DFT results

MgCdZn₂S₄(010) surface [Cm], 9.8 Å thick film by r²SCAN => mean nearest-neighbor separation 2.340 Å, z_max − z_min of the slab's atomic positions 8.441 Å, minimum distance between any two atoms 2.242 Å
MoCrSiGe [P21] by MACE-MPA-0 (machine-learned potential) => Hill-averaged shear modulus GH 92.02 GPa, Hill-averaged Young's modulus 235.1 GPa
Li₂Pd₂PtSN₈ [C2/m] by PBE => average distance d_avg from Pd to the 6 nearest atoms 2.074 Å, average distance d_avg from Pt to the 6 nearest atoms 2.044 Å
InAlN₂ [R3m], carbon substitutional on nitrogen (C_N) (next to 1 Al and 3 In), 1 in every 14 substituted by HSE06 (remark: doubtful) => total spin moment per cell 1 Bohr magnetons